LiAg2Al (Fm-3m) / DFT-PBEsol / electron-phonon coupling constant λ: 0.282 / mean free path of electrons at 300 K: 19.32 nm
AlGaTe3 (P2_1/m) / HSE06+D3(BJ) / lowest ω_opt(Γ) (< 0 if imaginary): 22.17 cm^-1
ScZr2ZnN (P4/mmm) / DFT-PBEsol / atomic volume: 16.8 A^3/atom
IrZn2Ge (P6_3/mmc) / DFT-PBEsol / atomic volume: 15.2 A^3/atom
NbS2F2 (P-1) / HSE06+D3(BJ) / atomic volume: 16.0 A^3/atom
Cu2HgGeS2Te2 (C2), under biaxial strain of -1% in the (010) plane / HISS / calculated minimum direct band gap: 1.165 eV / E_strain: 1.113 meV atom⁻¹ / half-trace of the in-plane stress tensor (compression negative): -0.752 GPa
Ni2AuSn2 (P3m1), 3 GPa / DFT-PBEsol / lowest ω_opt(Γ) (< 0 if imaginary): 70.85 cm^-1
ZrNbMoRu (F-43m) / SCAN / atomic volume: 16.8 A^3/atom